tetragonal NbP [I4_1md], single Nb ↔ P site swap, charge: 0
functional: DFT (r2SCAN)
antisite pair formation energy (nearby sites): 5.92 eV

monoclinic BaPTe3 [P2_1/c], single Ba ↔ Te site swap, charge: 0
functional: r2SCAN+rVV10
remark: ends as another defect, in which an exchanged atom lies far from the site that it was given
antisite pair formation energy (nearby sites): 2.55 eV

orthorhombic SiSe2 [Ibam], single Se ↔ Si site swap, charge: 0
functional: r2SCAN+rVV10
remark: ends as another defect, in which an exchanged atom lies far from the site that it was given
antisite pair formation energy (nearby sites): 4.59 eV

orthorhombic Ga2GeO5 [Cmcm], single Ga ↔ Ge site swap, charge: 0
functional: DFT (r2SCAN)
antisite pair formation energy (nearby sites): 0.26 eV